Within LDA, neutral tin on the zirconium site (Sn$_\text{Zr}$) in a sheet of ZrSnS$_4$ (supercell of 36 atoms) is found to have an ionization potential (IP) of 6.88 eV.